Simulation summary

| compound | symmetry | system | method | remark | result | observed |
|---|---|---|---|---|---|---|
| Ga₄Ge₄TeS₃ | Pm | - | PET-OMat-S+D3(BJ) (machine-learned potential) | - | B_0 33 GPa | - |
| Ag2MnSbSe4 | Pmn21 | Bi substituting for Se (site 1 of 3), 6.25% Bi | MGGAC | - | density of states N(E) averaged over approximately E_F ± 0.4 eV 0.206 states/eV per atom; spin polarization P close to the Fermi level 52.33 %; cell spin magnetic moment 16.8 μ_B; maximum spin magnetic moment on a single atom 4.269 μ_B | - |
| ZrGe(001) surface | Pnma | 10.7-Å-thick slab | HSEsol | - | calculated band gap 0.00 eV | bulk ZrGe (Pnma): band gap = 0 eV (metallic, no gap) |
| Cu3In | P63/mmc | - | SevenNet-l3i5 (machine-learned potential) | - | formation energy from the elements -0.01 eV atom⁻¹ | - |
| YbNi₂Ge₂(100) surface | I4/mmm | 4.0-Å-thick slab | TASK | - | work function Φ 3.92 eV | - |
| FeCo2Ni2 | R3m | - | LDA | doubtful: it includes the strain energy of another functional's geometry | formation energy from the elements 0.06 eV atom⁻¹ | - |
| NiB | Cmcm | - | AM05 | - | density of states N(E) averaged over approximately E_F ± 0.4 eV 0.316 states/eV per atom | - |
| Ge₉Si | I4̄ | neutral hydrogen interstitial (Hᵢ), supercell size: 40 atoms, chemical potential limit: Si-rich | LDA | doubtful | E_form 1.23 eV | - |
| UPO₄Cl | Cmcm | - | PBEsol | - | average volume per atom 15.2 A^3/atom | - |
| SrAl₂Ge₂O₈ | P3̄ | sulfur-on-oxygen substitution (S(O)) (2-fold site), substituted fraction x = 1/24 | PBEsol | - | ΔE_sub 3.57 eV | - |
| La₂YLu₃O₉ | P3m1 | neutral missing yttrium atom (v(Y)), pure-element reservoirs, 60-atom supercell | r2SCAN | - | E_form 14.11 eV | - |
| VW | Pm3̄m | titanium-on-vanadium substitution (Ti(V)), substituted fraction x = 1/16 | PET-OMat-S (machine-learned potential) | - | ΔE_sub 0.38 eV | - |
| PtPd₆Au₂(001) surface | C2/m | 15.8-Å-thick slab | PBEsol | - | work function Φ 5.23 eV | - |
| TaMo2RuGe8 | Pm | neutral B interstitial, 24-atom cell | r2SCAN+rVV10 | - | density of states N(E) averaged over approximately E_F ± 0.4 eV 0.274 states/eV per atom | - |
| In2Al2BAs5 | R3m | - | MACE-MPA-0 (machine-learned potential) | without LO-TO splitting | top zone-centre optical mode 459 1/cm | - |
| Sc₂C | P3̄m1 | lanthanum-on-scandium substitution (La(Sc)), substituted fraction x = 1/18 | PBEsol | - | density of states N(E) averaged over approximately E_F ± 0.4 eV 0.832 states/eV per atom | - |
| CaRh₂Al₂(100) surface | P4/mbm | 7.4-Å-thick slab | r2SCAN | - | specific surface energy 1.87 J/m^2 | - |
| SrMg₄Ag₂ | P4₂/mnm | - | PBEsol | - | lowest zone-center optical phonon frequency (negative if imaginary) 60.31 1/cm | - |
| PdNiSn₄(010) surface | P2₁/c | 3.5-Å-thick slab | r2SCAN | - | density of states N(E) averaged over approximately E_F ± 0.2 eV 0.698 states/eV per atom | - |
| Sr2HFCl2 | P-4m2 | neutral Sr vacancy, 24-atom cell | DD-RSH-CAM | - | calculated max. energy gap near E_F 4.456 eV; calculated occupied-unoccupied gap 4.456 eV; cell spin magnetic moment 2 μ_B; maximum spin magnetic moment on a single atom 0.856 μ_B | - |
| Sc₈Si₃Te₄Se | R3̄m | neutral missing scandium atom (v(Sc)) (next to 3 Si and 3 Te), supercell size: 32 atoms | PBEsol | - | density of states N(E) averaged over approximately E_F ± 0.4 eV 0.375 states/eV per atom | - |
| Hg₂Mg₃SSe₄ | Cm | - | MACE-MPA-0 (machine-learned potential) | - | average volume per atom 27.9 A^3/atom | - |
| V₅Al₂ | C2/m | - | HSE06 | - | calculated band gap 0.00 eV | - |
| Ti2MoAu | Fm-3m | (110) surface, 11.1 Å film | HSE06 | - | density of states N(E) averaged over approximately E_F ± 0.2 eV 0.570 states/eV per atom | - |
| La₃PdGe₃(100) surface | Imm2 | 10.6-Å-thick slab | PBEsol | - | specific surface energy 1.06 J/m^2 | - |
| Al₈PAs₆Sb | Pmm2 | selenium-on-antimony substitution (Se(Sb)), substituted fraction x = 1/4 | HSE06 | - | calculated max. energy gap near E_F 1.649 eV; calculated occupied-unoccupied gap 0.000 eV | - |
| Ti3PdPt2In3 | P-6 | - | r2SCAN | - | polycrystalline P-wave velocity 4.562 km/s; v_t (polycrystal) 2.308 km/s; Debye temperature from elastic constants 296.2 K | - |
| ZrSnPt₂S₈ | P3̄m1 | neutral antisite tin on the sulfur sublattice (Sn(S)) (site 2 of 4), supercell size: 36 atoms | r2SCAN+D3(BJ) | - | mean outward relaxation of the nearest neighbours around the defect 0.110 Å; maximum host-atom displacement 0.626 Å | - |
| Cu₂HgSiTe₃S | Cm | - | HSE06 | - | volumetric mass density 6.180 g cm⁻³; ⟨d_NN⟩ 2.412 Å; length of lattice vector a 8.459 Å; lattice constant b 8.524 Å; c-axis length 7.072 Å; conventional-cell β 125.7 ° | - |
| Ba3In2O5Cl2 | I4/mmm | S substituting for Cl, 1 in 4 | r2SCAN | - | length of lattice vector a 4.263 Å; c-axis length 24.93 Å; doped-site bond distance d_avg, averaged over the 14 nearest neighbours 3.428 Å; ΔV/V (per-atom volumes) -0.370 % | - |
| TaS2H | R3m | sheet, 4 layers | r2SCAN+D3(BJ) | doubtful | ionization potential (IP) 6.46 eV | - |
| TiMn₂Pt | P4/mmm | neutral hydrogen interstitial (Hᵢ), supercell size: 32 atoms | PBEsol | - | density of states N(E) averaged over approximately E_F ± 0.4 eV 1.062 states/eV per atom; cell spin magnetic moment 0.013 μ_B; maximum spin magnetic moment on a single atom 2.813 μ_B | - |